Simulation summary

Crystal	Symmetry	System	Functional	Remark	Result
Ru interstitial in a-Ti42Si8N50	-	relaxation started from the biggest holes in the network, averaged over sites	r2SCAN	not checked against measurements; a learned potential made the glass	solution energy relative to bulk Ru 0.71 eV
an extra Ca atom in hydrogenated amorphous carbon (a-C:H) with 36% H	-	charge +2, Fermi level at mid-gap, mean over cells' lowest sites	r2SCAN+rVV10 on r2SCAN geometries	not checked against measurements; the glass is a bond-switching model; the glass settled further in some cells	solution energy relative to bulk Ca 1.32 eV; dissolution energy with respect to a free Ca atom -0.92 eV
OsAl	Pm-3m	interstitial N, most stable site, N next to 2 Al and 4 Os, N taken from NH3 with release of H2	r2SCAN+rVV10 on rescaled r2SCAN geometries	not checked against measurements	heat of solution without zero-point correction 1.89 eV; solution energy including r2SCAN zero-point energy 1.48 eV
Ta	Im-3m, #229	Ti substitutional	PBEsol on r2SCAN geometries	not checked against measurements	solution energy of Ti relative to bulk Ti 0.19 eV
Pt	Fm-3m, #225	interstitial Cl atom, lowest-energy site, Cl coordinated by 4 Pt, Cl from HCl with H2 released	r2SCAN+rVV10 on rescaled r2SCAN geometries	not checked against measurements; run without spin, though r2SCAN would give the crystal moments; the small cell strains the interstitial, raising its energy	heat of solution without zero-point correction 6.22 eV; solution energy including r2SCAN zero-point energy 6.25 eV
Al2Cu	I4/mcm, #140	S bound to the Cu vacancy, S neighbors: 5 Al + 1 Cu, one Al relocated (Al site → Cu site), incl. vacancy formation energy, μ(S) from H2S (reactant) and H2 (product), μ(Cu) from elemental Cu	RPBE on rescaled r2SCAN geometries	not checked against measurements	heat of solution without zero-point correction 1.28 eV; solution energy including r2SCAN zero-point energy 1.19 eV
organosilicate glass (SiCOH) with CH3/Si = 1/3 (Si30C10O55H30 model)	-	one CO molecule, most favorable site in one cell, center to nearest glass atom 2.58 Å before insertion, shortest contact after insertion 2.69 Å for C–H	rev-vdW-DF2 on r2SCAN+rVV10 geometries	not checked against measurements; the glass is a bond-switching model	energy of solution from the gas phase (negative if energetically favourable) -0.21 eV
Ti2CN	I41/amd, #141	Mo-for-Ti substitution, alloy with an ordered atomic arrangement	RPBE on r2SCAN geometries	not checked against measurements	E_sol(Mo), μ_Mo = E_bulk(Mo), μ_Ti = E_bulk(Ti) 2.22 eV
NbB2	P6/mmm, #191	Ru-for-B substitution	RPBE on r2SCAN geometries	not checked against measurements	E_sol(Ru), μ_Ru = E_bulk(Ru), μ_B = E_bulk(B) 2.65 eV
a-Si2N2O	-	one Ar atom, most favorable site in one cell, center to nearest glass atom 2.53 Å before insertion, shortest contact after insertion 2.70 Å for Ar–O	rev-vdW-DF2 on r2SCAN+rVV10 geometries	not checked against measurements; a learned potential made the glass	energy of solution from the gas phase (negative if energetically favourable) 0.61 eV
W	Im-3m, #229	I bound to a monovacancy, I neighboring 14 W, incl. vacancy formation, μ_I from HI with H2 as product	r2SCAN	not checked against measurements	heat of solution without zero-point correction 5.34 eV; solution energy E_sol including zero-point energy 5.36 eV
interstitial Au solute atom in amorphous Si:H with c_H = 10 at.%	-	charge state +1, E_F at midgap, averaged over the lowest-energy site of each cell	r2SCAN+rVV10 on r2SCAN geometries	not checked against measurements; a learned potential made the glass; the glass settled further in some cells	solution energy relative to bulk Au -0.13 eV; dissolution energy with respect to a free Au atom -3.95 eV
a-Al2O3	-	one Ne atom, most favorable site in one cell, center to nearest glass atom 2.34 Å before insertion, shortest contact after insertion 2.38 Å for Ne–Al	r2SCAN on r2SCAN+rVV10 geometries	not checked against measurements; a learned potential made the glass	energy of solution from the gas phase (negative if energetically favourable) 0.52 eV
borophosphosilicate glass (Si28B6P4O75, B:P:Si = 3:2:14)	-	one Ar atom, most favorable site in one cell, center to nearest glass atom 3.1 Å before insertion, shortest contact after insertion 3.19 Å for Ar–O	r2SCAN on r2SCAN+rVV10 geometries	not checked against measurements; the glass is a bond-switching model	energy of solution from the gas phase (negative if energetically favourable) -0.05 eV
amorphous hydrogenated silicon carbonitride (a-SiCN:H) containing 39 at.% hydrogen (Si36N22C28H54 model)	-	one NH3 molecule, most favorable site in one cell, center to nearest glass atom 2.35 Å before insertion, shortest contact after insertion 2.24 Å for N–H	PBE0-D3(BJ) on r2SCAN+rVV10 geometries	not checked against measurements; the glass is a bond-switching model	energy of solution from the gas phase (negative if energetically favourable) -0.45 eV
an extra Li atom in hydrogenated amorphous silicon nitride (SiN:H) with 20% H	-	charge +1, Fermi level at mid-gap, mean over cells' lowest sites	r2SCAN	not checked against measurements; the glass is a bond-switching model; the glass settled further in some cells	solution energy relative to bulk Li -1.15 eV; dissolution energy with respect to a free Li atom -2.72 eV